## Ti3Sn12TeO32 (Fmmm)
r²SCANh results
volume: 11.8 Å^3/atom

## triclinic CsFeSi₂O₆ (P1)
r²SCAN+U results
volume: 16.6 Å^3/atom

## monoclinic Rb₂Na₂Bi₂Si₂O₇(CO₃)₂ (C2)
r²SCAN+rVV10 results
volume: 14.0 Å^3/atom

## tetragonal Ba₃TiO₅ (P4/ncc)
r²SCAN+U results
volume: 17.9 Å^3/atom